Simulation summary

rev-vdW-DF2 gives mercury telluride (HgTe) (Pnma) a binding energy of chains of 142 meV/Å and a free chain's energy above the lowest solid of 178 meV/Å.